DFT results

a-SiO$_2$ with an OH site density of 4.1 sites/nm², reaction O-H* + Ru(EtCp)2 → O-Ru(EtCp)* + EtCpH (Ru(EtCp)2 = bis(ethylcyclopentadienyl)ruthenium) at a full inhibitor layer of 1,2,4-triazole (bound by triazole + OH* → C2H2N3* + H2O; 3.4 per nm²), lateral cell area 1.45 nm², under 10 Pa of gas by transition-state theory on rev-vdW-DF2//r2SCAN+rVV10 (remark: not checked against measurements; from a constrained structure, not a true saddle; one patch of a glass that a learned potential made; the final products' energy is unknown; the slab has a lower form; with estimated vibrations) => log10 of the net rate per site in s⁻¹, ignoring competing reactions (150 °C) -66.9, log10 of the net rate per site in s⁻¹, ignoring competing reactions (250 °C) -54.8, log10 of the net rate per site in s⁻¹, ignoring competing reactions (350 °C) -46.5